First-principles data

Compound  Space group  System  Theory  Calculated VBM–CBM gap [eV]
TaW3Nb2  Cmm2  at the lattice parameters of TaW3Mo2  DFT-HSE06  0.00